* Cd2SnPbSe4 [R3m, No. 160]: r2SCAN meta-GGA crystal density 7.028 g/cm3, average nearest-neighbor distance ⟨dNN⟩ 2.923 Å, lattice parameter along the a axis 4.168 Å, lattice parameter c 40.83 Å, average nearest-neighbor distance at the 6-coordinate Cd site 2.877 Å
* Al5Ni3Ti [Imm2, No. 44]: r2SCAN meta-GGA formation energy -0.40 eV atom⁻¹
* Sn3Mn3Se2Te4 [P3m1]: GGA-PBEsol crystal density 5.005 g/cm3, average nearest-neighbor distance ⟨dNN⟩ 2.702 Å, lattice parameter along the a axis 4.169 Å, lattice parameter c 26.21 Å, average nearest-neighbor distance at the 4-coordinate Sn site 3.017 Å
* CaBSbO5 [P3121]: GGA-PBEsol volume 12.6 A^3/atom